Computed values

Calculations on Mg2MoO5 (Cmcm, no. 63) (at 5 GPa) with MACE-MPA-0 (machine-learned potential) yield a volume of 11.9 Å³ per atom. Calculations on AgPdAu2In (P3m1, no. 156) with DFT-PBEsol yield a density of electronic states g(E) within roughly 0.4 eV on either side of the Fermi level of 0.329 states/eV per atom. Calculations on PdAl6 (P4/mmm) with LDA+SOC yield a density of electronic states g(E) within roughly 0.2 eV on either side of the Fermi level of 0.408 states/eV per atom. With HSE06+D3, we obtain for C6H16B2Cl4N2 (P-1, no. 2) (+1.5% biaxial strain in the (001) plane) a calculated band gap Eg of 7.43 eV. With DFT (r2SCAN), we obtain for YNbGe (I4/mmm) a volume of 21.1 Å³ per atom. Calculations on Ni5PdIn9 (P31m, no. 157) with DFT (r2SCAN) yield a mass density of 8.805 g/cm3, a mean nearest-neighbor separation of 2.639 Å, an a-axis lattice constant of 7.632 Å, a lattice parameter c of 5.358 Å and a mean bond length between the Pd site and its 11 nearest neighbours of 2.813 Å. With PBEsol+SOC, we obtain for NaHoO2 (R-3m, no. 166) a net magnetic moment μ of 0.97 μB per atom. Calculations on LaNi4Ge (Cmmm) with DFT-PBEsol yield a volume of 14.3 Å³ per atom.